First-principles data

compound & case & functional & remark & leading-edge position of the O K-edge XAS at σ$_{abs}$ = 0.25 Mb [eV] & intensity-weighted mean energy of the O K-edge absorption (528–548 eV) [eV] & O K-edge XAS peak position (1st of 3 peaks) [eV] & O K-edge XAS peak position (peak 2 of 3) [eV] & O K-edge XANES peak position (peak 3 of 3) [eV] \\
\hline
amorphous InGaZnO4 of low density (4.75 g/cm³) & O atom (neighbours Ga at 1.91 Å (which has 4 O), Zn at 2.07 Å (4 O), Zn at 2.09 Å (4 O), Zn at 2.12 Å (4 O)), defect-free, quenched sample 1, 1 eV broadening, energy scale calibrated to ZnO's measured peak & r²SCAN with a full core hole & such values missed their lab check; a learned potential made the glass & 532.04 & 538.22 & 534.1 & 537.2 & 539.1 \\